DFT results

compound; method; O adsorption energy at 1/4 ML [eV]; O adsorption energy from 1/4 to 1/2 ML [eV]; O adsorption energy from 1/2 to 1 ML [eV]; upright O vibration at 1/4 ML [cm⁻¹]
atomic oxygen on the Mo monolayer supported on Au(111); PET-MAD (a learned potential); -6.30; -5.45; -4.72; 503